diamond(110) surface, elsewhere covered by H, reaction PH2* → PH* + H* (decomposition of an adsorbed fragment; the group's H moves to a surface C atom that is bonded to its site) at two bonded surface atoms (C-PH2 and bare C), cell area 1.07 nm² | r2SCAN+rVV10 (remark: charges from the smooth valence density) | Bader charge of the reacting C atom at the transition state -0.07 e | Bader charge of the reacting P atom at the transition state 0.76 e | Bader charge of the reacting H atom at the transition state -0.07 e